Simulation summary

According to HSE06, N replacing O paired with Zn replacing Sn in tetragonal rutile tin(IV) oxide (charge +2, spin 1/2, about C1 symmetry, nucleus: Sn with 6 O at 2.03 to 2.30 Å, 3.34 Å from the atom with the most spin) (remark: the isotropic part lacks core polarization) has a principal ¹¹⁹Sn hyperfine coupling constant of smallest magnitude of -41.9 MHz, an intermediate-magnitude principal value of the ¹¹⁹Sn hyperfine tensor of -42.4 MHz and a tin-119 hyperfine tensor eigenvalue with the largest absolute value of -50.3 MHz.